At the LDA on r²SCAN+rVV10 geometries level, an unsupported 6-cation-layer ZrO2 (-111) slab cleaved from the monoclinic P21/c phase (unpassivated, 44 Å² cell containing 1 Ca_Zr and 1 oxygen vacancy, dopants in the first cation layer at the surface) (remark: not checked against measurements) shows an E_sol(Ca) per Ca, rocksalt CaO absorbed, monoclinic ZrO2 expelled of -0.595 eV per Ca and a ΔE_vac(doped) − ΔE_vac(undoped) with ΔE_vac taken as dopant-side face minus far face of -0.81 eV.